Simulation summary

| crystal | space group | functional | formation energy referenced to the P4/mmm phases of PtAu and PtAg [meV/atom] |
|---|---|---|---|
| tetragonal Pt6Ag5Au intermetallic | I4/mmm | PBEsol | -14.84 |